DFT results

We ran rMS-RPBEl on VTi$_2$C$_3$ [Immm] and found that its energy of formation is -0.77 eV per atom. We ran HSE12s on Pd$_3$Pt [R-3m] and found that its volume is 14.9 Å³ per atom. When vacancy-ordered double perovskite Cs2HfBr6 [Fm-3m] is calculated with PBEsol, the lowest optical phonon at the zone centre (negative if imaginary) is 30.02 cm⁻¹. When AgY$_2$Mg [Fm-3m] is calculated with r2SCAN, the calculated band gap is 0.00 eV. When NbCaSbO$_6$ [Cm] is calculated with PBEsol (remark: doubtful), the hole mass (harmonic mean over directions) is 2.141 m_e. When Fe$_2$PbI$_6$ [C2/m] is calculated with BEEF-vdW, the net moment is 0.89 μB per atom. We ran PET-OMat-S (machine-learned potential) on ordered MgS$_{0.6}$Se$_{0.4}$ [I-4m2] and found that its energy of formation is -1.35 eV per atom. We ran TM on SnAlMo$_6$ [Pm-3] and found that its energy of formation is -0.15 eV per atom.